Simulation summary

[rev-vdW-DF2] β-Si3N4(0001) with 6.0 NH2 and 6.0 NH per nm², band of the N-H stretch of weakly hydrogen-bonded NH bonded to two Si (3 modes per cell) at the reacting site before the step N-H* + HfI4 → N-HfI3* + HI, 1.5 nm² cell: average length of the stretching bonds = 1.032 Å
[rev-vdW-DF2] OH-terminated α-cristobalite SiO2(101) with 4.9 single Si-OH groups per nm², band of the Hf-O stretch of OH bonded to Hf and Ti (mixed with the Hf-O stretch of O bonded to Hf and Ti; skeletal bend at Ti bonded to three Cl and two O; one mode per cell) at the reacting site after the step Hf-O-H* + TiCl4 → Hf-O-TiCl3* + HCl (earlier: HfCl4 binds at O-H and loses Cl as HCl, then H2O replaces the grafted group's Cl with OH, releasing HCl (three times)), simulation cell of 1.6 nm² (remark: the product may have lower forms): average length of the stretching bonds = 2.048 Å
[r2SCAN+rVV10] unpassivated Si(100) reconstructed into asymmetric dimers with p(2×2) periodicity, band of the antisymmetric N-C stretch of CH3 bonded to N (the highest in wavenumber of 3 such; one mode per cell) at the reacting site after the step HfCp(NMe2)3 → Hf(C5H5)(NMe2)2* + NMe2*, simulation cell of 1.2 nm² (remark: the product may have lower forms): average length of the stretching bonds = 1.452 Å, bond-parallel Cartesian force constant k∥ between the two bonded atoms = 20.0 eV/Å²
[DFT (PBEsol)] adsorbate-free W(110), band of the Mo-O stretch of O bonded to Mo and W (one mode per cell) at the reacting site after the step MoOCl4 → MoOCl3* + Cl*, simulation cell of 1.1 nm² (remark: the product may have lower forms): average length of the stretching bonds = 1.945 Å
[rev-vdW-DF2] amorphous InGaZnO4 surface carrying 6.9 × 10¹⁴ OH/cm², band of the Si-H stretch of SiH2 bonded to two O (the higher in wavenumber of 2 such; one mode per cell) at the reacting site after the step O-H* + O-SiH2(NEt2)* → (O)2SiH2* + HNEt2 (earlier: SiH2(NEt2)2 binds at O-H and loses NEt2 as HNEt2), simulation cell of 1.2 nm² (remark: one small patch, and a learned potential made the glass; the product may have lower forms): average length of the stretching bonds = 1.493 Å
[rev-vdW-DF2] bare (0001) surface of α-Al2O3, band of the symmetric N-C stretch of CH3 bonded to N (mixed with the rock of CH3 bonded to N; the higher in wavenumber of 2 such; one mode per cell) at the reacting site after the step SiMe2(NMe2)2 → SiMe2(NMe2)* + NMe2*, simulation cell of 1.4 nm² (remark: other bonds also changed, which the equation doesn't show; the product may have lower forms): average length of the stretching bonds = 1.447 Å
[rev-vdW-DF2] adsorbate-free Ru(0001), band of the antisymmetric Ru-O stretch of O bonded to two Ru (one mode per cell) at the reacting site after the step RuO4 → RuO3* + O*, simulation cell of 1.0 nm² (remark: the product may have lower forms): average length of the stretching bonds = 1.936 Å
[rev-vdW-DF2] adsorbate-free Ir(111), band of the antisymmetric N-C stretch of CH3 bonded to N (mixed with the rock of CH3 bonded to N; the lower in wavenumber of 2 such; 3 modes per cell) at the reacting site after the step Hf(NMe2)4 → Hf(NMe2)3* + NMe2*, simulation cell of 1.0 nm² (remark: the product may have lower forms): average length of the stretching bonds = 1.472 Å
[DFT (PBEsol)] hydroxylated monoclinic HfO2(-111) slab carrying 2.3 bridging and 2.3 terminal OH groups per square nanometer, band of the O-H stretch of hydrogen-bonded OH bonded to two Hf (the lower in wavenumber of 2 such; one mode per cell) at the reacting site after the step O-H* + MoF6 → O-MoF5* + HF, simulation cell of 1.3 nm² (remark: other bonds also changed, which the equation doesn't show; the product may have lower forms): average length of the stretching bonds = 1.030 Å
[DFT (PBEsol)] adsorbate-free Mo(110), band of the symmetric Mo-C stretch of CH bonded to two C and three Mo (mixed with the Mo-C stretch of C bonded to three C and Mo; one mode per cell) at the reacting site after the step Pt(MeCp)Me3 → Pt(MeCp)Me2* + Me*, simulation cell of 1.1 nm² (remark: other bonds also changed, which the equation doesn't show; the product may have lower forms): average length of the stretching bonds = 2.381 Å